DFT results

ZnHfNbC [P2/m] by PBEsol+DMFT => maximum long-time d-shell magnetic moment in the paramagnetic phase 0.119 Bohr magnetons, largest equal-time local magnetic moment of any d shell 1.709 Bohr magnetons, quasiparticle mass renormalisation 1.045
AlFeSrSe4 [P4/nbm], at 2 GPa by PBEsol+DMFT => maximum long-time d-shell magnetic moment in the paramagnetic phase 3.207 Bohr magnetons, largest equal-time local magnetic moment of any d shell 3.317 Bohr magnetons
NiCo2Ru [Cm], at 4 GPa by PBEsol+DMFT => maximum long-time d-shell magnetic moment in the paramagnetic phase 0.564 Bohr magnetons, largest equal-time local magnetic moment of any d shell 1.574 Bohr magnetons, quasiparticle mass renormalisation 1.797
NiLa2Sb [Pnma], -1% uniaxial strain along [001] by PBEsol+DMFT => maximum long-time d-shell magnetic moment in the paramagnetic phase 0.062 Bohr magnetons, largest equal-time local magnetic moment of any d shell 1.024 Bohr magnetons, quasiparticle mass renormalisation 1.090
Ga2NiRh3 [P-3m1], -3% uniaxial strain along [1-100], other dimensions held by PBEsol+DMFT => maximum long-time d-shell magnetic moment in the paramagnetic phase 0.540 Bohr magnetons, largest equal-time local magnetic moment of any d shell 1.182 Bohr magnetons, quasiparticle mass renormalisation 1.793
CuFe3O [Pm-3m] by PBEsol+DMFT => maximum long-time d-shell magnetic moment in the paramagnetic phase 1.845 Bohr magnetons, largest equal-time local magnetic moment of any d shell 2.372 Bohr magnetons, quasiparticle mass renormalisation 4.596
PdGe4 [Ccce] by PBEsol+DMFT => maximum long-time d-shell magnetic moment in the paramagnetic phase 0.000 Bohr magnetons, largest equal-time local magnetic moment of any d shell 0.815 Bohr magnetons, quasiparticle mass renormalisation 1.005
Mn2BiF9 [P-3m1] by PBEsol+DMFT => maximum long-time d-shell magnetic moment in the paramagnetic phase 3.913 Bohr magnetons, largest equal-time local magnetic moment of any d shell 3.960 Bohr magnetons